Compound  Space group  Case  Functional  Remark  Phonon mean free path (below which 50% of the heat is carried) [nm]
indium gallium zinc oxide (ZnInGaO4)  R3m  Ge dopant on a Zn site, ordered model, q = +2, n_def = 1×10²⁰ cm⁻³, T = 300 K, BTE-RTA without phonon-carrier scattering  PBEsol (partly with r2SCAN force constants) + T-matrix and Boltzmann transport  the same calculation in r2SCAN missed its lab check on dopants that give free carriers; the defect's scattering is probably a little low; the real, disordered material conducts heat much less well  200